Simulation summary

r2SCAN+U gives ClO₄PU in Cmcm an upper limit of the phonon spectrum of 1211 cm-1, a highest long-wavelength LO phonon frequency ωLO of 1204 cm-1, an average phonon frequency ⟨ω⟩ of 407 cm-1, a Debye temperature θD from the average phonon frequency of 781 K, a largest gap in the vibrational density of states (VDOS) of 264 cm-1 and a zero-point energy correction of 75.7 meV atom⁻¹.
HSE06 with spin–orbit coupling predicts that valence-band holes in beta-zinc diphosphide has a thermopower at 600 K for a doping level of 1e+18 cm⁻³ of 590 uV/K, a thermopower at 600 K for a doping level of 1e+19 cm⁻³ of 392 uV/K, a thermopower at 600 K for a doping level of 1e+20 cm⁻³ of 202 uV/K and a thermopower at 600 K for a doping level of 1e+21 cm⁻³ of 65 uV/K.